Q: What does HSE06 on r2SCAN geometries give for an O atom (bonded to 2 Ga and 2 Zn; 3.01 Å from the defect) at interstitial H (charge -1; as H on metal; nearest metals In at 1.8 Å, Ga at 2.7 Å, Zn at 2.9 Å, Ga at 2.9 Å and In at 2.9 Å) in amorphous InGaZnO4 (cooled at 3 K/ps) (remark: such values missed their lab check; a learned potential made the glass; usually not the lowest form at this charge; includes a lasting rearrangement of the glass)?
A: The ¹⁷O quadrupolar coupling constant C_Q is -3.00 MHz.